Computed values

We ran r2SCAN+U on Ca6TiO8 (Fm-3m) and found that its bulk modulus K is 115 GPa.
When Sc3TeSe (P21/m) is calculated with r2SCAN meta-GGA, the maximum local magnetic moment is 0.37 Bohr magnetons, the magnetization is 0.00 T, the absolute spin polarisation at the Fermi level is 0.00 % and the E(lowest non-FM order) − E(FM) is -10 meV per magnetic atom.
When Bi2In3S7 (Cmc21) is calculated with r2SCAN+rVV10, the calculated electronic band gap is 0.0 eV.
When SrZn7O8 (Cm) is calculated with HSE06 hybrid DFT, the calculated band gap in the presence of spin-orbit coupling is 2.68 eV, the mass per unit volume is 5.44 g/cm3 and the energy relative to competing phases is 71 meV/atom.
We ran HSE06+D3 on MoN16S15F48 (Cm) and found that its calculated band gap in the presence of spin-orbit coupling is 5.55 eV, its mass per unit volume is 2.25 g/cm3 and its energy relative to competing phases is 473 meV/atom.
When U3Zr5N8 (R-3m) is calculated with r2SCAN meta-GGA, the average volume per atom is 13 A^3/atom.
We ran r2SCAN meta-GGA on Gd3Ni6Al2(310) surface (Im-3m) and found that its surface energy is 1.6 J m-2.
We ran r2SCAN+U on inverse spinel nickel aluminate (Imma) and found that its average volume per atom is 9 A^3/atom.
We ran DFT (PBEsol) on Zr3Si (P42/n) and found that its mass per unit volume is 6.27 g/cm3, its energy relative to competing phases is 20 meV/atom and its density of states at the Fermi level is 1.06 per eV per atom.
We ran r2SCAN meta-GGA on YIr4B4(001) surface (P4_2/nmc) and found that its r2SCAN energy change on adsorption of CH4 without dissociation is -0.35 eV.
When LiCu2SbS4 (I-42m) is calculated with r2SCAN meta-GGA, the formation energy of the most stable exchange antisite pair is 0.04 eV.
When SrAg2 (Imma) is calculated with r2SCAN meta-GGA, the bulk modulus K is 46 GPa.
When the (212) surface of VNi2Ir (P4/mmm) is calculated with r2SCAN meta-GGA, the surface energy is 2.7 J m-2.
We ran r2SCAN+rVV10 on NaIn (Fd-3m) and found that its calculated electronic band gap is 0.0 eV.
When Ni2Se (Cmcm) is calculated with r2SCAN meta-GGA, the mass per unit volume is 6.78 g/cm3, the energy relative to competing phases is 50 meV/atom, the atomisation energy per atom is 4.14 eV atom⁻¹ and the density of states at the Fermi level is 0.68 per eV per atom.
When a Li interstitial in Bi2O2Te (bismuth oxytelluride) (I4/mmm) is calculated with the study of a defect (r2SCAN, against HSE06's band edges), the defect formation energy E_f (EF at midgap, most favorable chemical potentials) is 1.26 eV and the interstitial formation energy at mid-gap (elemental reference) is -0.81 eV.